DFT results

Formula & Symmetry & Case & Functional & Remark & Result \\
\hline
USb₂ & P4/nmm & Si_{Sb} center (5-fold site), 1 out of 16 & PBEsol+SOC & - & density of states within about 0.4 eV of the Fermi level 1.661 states/eV per atom; net spin moment of the cell 0.411 μB; largest spin moment on one atom 1.416 μB; largest orbital moment on one atom, in size 2.467 μB \\
MgPtGa₃(1 0 0) slab & I4mm & 3.8 Å thick film & MS-B86bl & doubtful: it includes the strain energy of another functional's geometry & surface energy 0.91 J/m² \\
Li₅ReN₄(0 1 0) slab & Pmmn & 13.4 Å thick film & MS-PBEl & - & ionization potential 3.98 eV \\
In₃Ga₂As₂Sb₃(112̄0) slab & R3m & 6.6 Å thick film & r2SCAN & - & electron affinity 4.45 eV \\
SnSb2Te4 & R-3m & Tl substituting for Sn, 1 in 4 & r2SCAN+rVV10 & - & substitution energy 0.03 eV \\
ScPdGa & - & thin (001)-oriented layer, roughly 8 angstroms thick & r2SCAN & - & density of states within about 0.2 eV of the Fermi level 0.690 states/eV per atom \\
K3Na3AsP2H3 & R3 & - & HSE06 & - & volume 23.8 Å³ per atom \\
PuRu(1 1 0) slab & Pm3̄m & 4.7 Å thick film & PBEsol+SOC & doubtful & surface energy 1.38 J/m² \\
L21 HfNi₂Ga(1 1 0) slab & - & 6.4 Å thick film & PBEsol & - & work function 4.05 eV \\
Nb3VRu4 & P4/mmm & - & r2SCAN & - & density of states within about 0.4 eV of the Fermi level 0.859 states/eV per atom \\
NdAuSb₂ & P4/nmm & - & r2SCAN & - & density of states within about 0.2 eV of the Fermi level 1.377 states/eV per atom; spin polarisation near the Fermi level 71.89 %; largest spin moment on one atom 2.950 μB \\
CaPt₂O₄ & P4₂/mmc & Nᵢ⁰ center, 28-atom cell, chemical potentials of the pure elements & MACE-MPA-0 (machine-learned potential) & - & formation energy 2.36 eV \\
Co₂Ni₈Zn(1 0 0) slab & C2/m & 18.2 Å thick film & N12 & - & net magnetic moment 0.64 μB per atom \\
BeZnS₂ & - & thin (010)-oriented layer, approximately 7 Å thick, {110} in cubic notation & HSEsol & - & electron affinity 2.96 eV \\
CaY₂HfP₄ & P2/m & v_{Ca}⁰ center, 32-atom cell, chemical potentials of the pure elements & HSE06 & doubtful: it includes the strain energy of another functional's geometry & formation energy 5.78 eV \\
ReSeTe & P1̄ & - & r2SCAN+D3(BJ) & - & hole mass (harmonic mean over directions) 0.591 m_e \\
RuPt2Ni2Al5 & P4mm & (110) surface, 6.4 Å film & PBEsol & - & work function 4.83 eV \\
Sc₅Fe₂Cu & Fmmm & Sc_{Cu}⁰ center, simulation box of 32 atoms & r2SCAN & - & density of states within about 0.4 eV of the Fermi level 1.004 states/eV per atom; spin polarisation near the Fermi level -21.05 %; net spin moment of the cell 9.353 μB; largest spin moment on one atom 2.368 μB \\
Ag₂Al(0 0 1) slab & C2/c & 6.9 Å thick film & HSE06 & - & work function 4.64 eV \\
Ti₂VC₂ & C2/m & - & BEEF-vdW & doubtful: it includes the strain energy of another functional's geometry & formation energy -0.67 eV per atom \\
CuNi₃O₄ & Fmmm & - & LDA & doubtful: it includes the strain energy of another functional's geometry & formation energy -1.02 eV per atom \\
CoS & P-3m1 & Ni substituting for Co, 1 in 18 & r2SCAN & - & lattice constant a 3.305 Å; lattice constant c 5.232 Å; mean distance from the doped site to its 8 nearest neighbours 2.397 Å; change in volume per atom 0.390 % \\
Mg₆Si₂N(1 1 1) slab & Fm3̄m & 4.9 Å thick film & BEEF-vdW & - & work function 3.70 eV \\
LaRhAsO & P4/nmm & v_{As}⁰ center, simulation box of 32 atoms & r2SCAN+rVV10+SOC & - & density of states within about 0.4 eV of the Fermi level 0.342 states/eV per atom \\
Sc3Pd2In3 & P-62m & Pb substituting for In, 1 in 9 & vdW-DF2 & doubtful: it includes the strain energy of another functional's geometry & substitution energy 0.28 eV \\
La₂Rh₃AuSb₄ & P4̄m2 & Au_{Sb}⁰ center (site 3 of 3), 30-atom cell, chemical potentials of the pure elements & r2SCAN & - & formation energy 1.56 eV \\
NpNi₂Ge₂(1 0 0) slab & I4/mmm & 8.0 Å thick film & rVV10 & not the ground state & net magnetic moment 0.79 μB per atom \\
LaIrSiN & P4/nmm & Sb_{Ir} center, 1 out of 8 & HSE06 & - & substitution energy 4.11 eV \\
GdAgSi & P-62m & (10-10) surface, 12.1 Å film & PBEsol & - & mean distance to the nearest neighbour 2.745 Å; distance between the film's outermost nuclei 11.00 Å; shortest distance between two atoms 2.649 Å \\
Ge₇S₂Se₃Te₂ & Cm & v_{S}⁰ center (site 2 of 2), 42-atom cell, chemical potentials of the pure elements & LDA & doubtful: it includes the strain energy of another functional's geometry & formation energy 2.39 eV \\
Ag2CdSiS4 & I-42m & - & r2SCAN & - & mean electron effective mass 0.21 electron masses \\
Be₂ZnTe₃(0 1 0) slab & Cc & 6.1 Å thick film & HSE06 & - & electron affinity 3.64 eV \\